DFT results

At the PBEsol+D3(BJ) level, an atomically thin sheet of Sb6S3Se2Te4 (Cm, #8) (2-layer-thick film) (remark: doubtful) shows an ionization potential of 4.8 eV.
According to LDA, the (010) surface of CsC (Pnma) (9.8 Å film) (remark: doubtful: the cells may differ in a second way, such as a distortion that only some of them made, so their differences needn't come from the stated change) has an ionization potential of 2.8 eV.
At the BLYP level, a (010)-oriented surface of Rb2CaSn2Se4 (C2/m, #12) (4.2 Å slab) shows an ionization potential of 4.1 eV.
At the HSEsol level, a (100)-oriented surface of InAlS2 (C2, #5) (20.0 Å slab) shows an ionization potential of 4.9 eV.
According to r2SCAN+rVV10, a (110)-oriented surface of TaRuO4 (I41md, #109) (9.6 Å slab) has an ionization potential of 6.3 eV.
At the LDA level, the (010) surface of NaLiTe (Pnma) (11.4 Å film) shows an ionization potential of 4.8 eV.
At the sX-LDA level, a (100)-oriented surface of RbNaS (P4/nmm, #129) (4.7 Å slab) shows an ionization potential of 3.1 eV.
At the HSE06 level, a (010)-oriented surface of Sc2Se3 (scandium sesquiselenide) (P21/m, #11) (9.5 Å slab) shows an ionization potential of 6.2 eV.
According to HSE06, an atomically thin sheet of CaTlTeI (R3m, #160) (1L nanosheet) (remark: doubtful) has an ionization potential of 6.5 eV.
At the LDA level, the (11-20) surface of Pb2SnSTe2 (P3m1) (11.0 Å film) shows an ionization potential of 4.9 eV.
At the LDA level, a (11-20)-oriented surface of Na2CdSTe (P3m1, #156) (4.6 Å slab) shows an ionization potential of 4.6 eV.
According to HSE06, a (010)-oriented surface of Cs2Cd2SnTe4 (C2/m, #12) (9.3 Å slab) has an ionization potential of 4.3 eV.
According to TASK, a (110)-oriented surface of Ba2Ti3Se8 (C2/m, #12) (19.8 Å slab) has an ionization potential of 4.6 eV.
At the PBEsol level, a (010)-oriented surface of MgCd4SeTe4 (Cm, #8) (4.5 Å slab) shows an ionization potential of 5.6 eV.
According to HISS+SOC, the (11-20) surface of Cd4S3Te (R3m) (10.6 Å film) has an ionization potential of 6.0 eV.
At the HSE06@PBE level, the (11-20) surface of CuPt-ordered In2PAs (R3m) (4.2 Å film) shows an ionization potential of 5.6 eV.
In the lab, InP (F-43m) shows an ionisation energy of 5.65 eV ((100) face, cleaned and annealed surface, UV photoemission). At the r2SCAN+D3(BJ)-ATM level, the (100) surface of InP (P42/mnm) (7.2 Å film) shows an ionization potential of 5.4 eV.
According to PBEsol, the (110) surface of RbSnCl2I (P21/m) (9.2 Å film) has an ionization potential of 6.0 eV.
According to HSE06+D3, an atomically thin sheet of ScOCl (scandium oxide chloride) (Pmmn, #59) (3-layer-thick film) has an ionization potential of 9.3 eV.
At the HSEsol level, an atomically thin sheet of InSbSTe2 (Pm, #6) (2-layer-thick film) (remark: doubtful) shows an ionization potential of 5.7 eV.
According to PBEsol, the (100) surface of In4AlP4As (I-4m2) (6.2 Å film) has an ionization potential of 5.1 eV.
At the r2SCAN level, a (010)-oriented surface of IrF4 (iridium(IV) fluoride) (Fdd2, #43) (11.9 Å slab) shows an ionization potential of 7.4 eV.
According to WC, the (100) surface of AlB2PAs2 (Imm2) (3.5 Å film) has an ionization potential of 5.6 eV.
At the PBEsol level, a (010)-oriented surface of MgCdSeTe (Cc, #9) (4.4 Å slab) shows an ionization potential of 5.8 eV.